First-principles data

Hf2TiV3In2C2 (Fmmm) was studied in PBEsol (remark: doubtful: the cell and its end members may not have kept one structure), where its ΔH_mix relative to HfTi2InC (P4/mmm) and HfV2InC (P4/mmm) equals 0.022 meV atom⁻¹.